DFT results

crystal; symmetry; system; method; result; experiment
Ta2GaB; R3m; -; PET-OMAD-S (machine-learned potential); "Voigt–Reuss–Hill shear modulus 92.49 GPa; isotropic Young's modulus in the Voigt–Reuss–Hill (VRH) scheme 234.9 GPa; second-order elastic constant C11 276.4 GPa; second-order elastic constant C12 97.45 GPa; second-order elastic constant C13 129.8 GPa; second-order elastic constant C33 265.5 GPa"; -
tetragonal TiGeO₄; No. 88; -; mBJ; calculated minimum direct band gap 3.659 eV; -
hexagonal AgCs₃Te; No. 176; [0001] axis strained uniaxially by -1.5%; DFT-LDA; mean atomic volume 43.2 A^3/atom; -
A15 tungsten; -; biaxial ε∥ = +1.2%, (110) plane; HSE; lowest ω_opt(Γ) (< 0 if imaginary) 94.76 cm^-1; -
hexagonal BaAl₂O₄ (barium aluminate); No. 182; strained +5.4% in shear between [11̄00] and [0001]; DD-PBE0; calculated minimum direct band gap 7.559 eV; unstrained BaAl2O4 (P63): band gap = 5.8 eV (approximate)
Fe4ZrSi3; P4/mmm; -; r²SCAN; "calculated density 7.201 g/cc; mean nearest-neighbour (NN) spacing 2.430 Å; a-axis lattice constant 4.001 Å; c 5.747 Å; average distance from the Zr site to its 8 nearest neighbors 2.534 Å"; -
Sr2Au2CoO2S2; I4/mmm; -; HSE; calculated bandgap energy 0.00 eV; -
hexagonal Ti₂NAs; No. 194; -; MS2; mean atomic volume 12.7 A^3/atom; -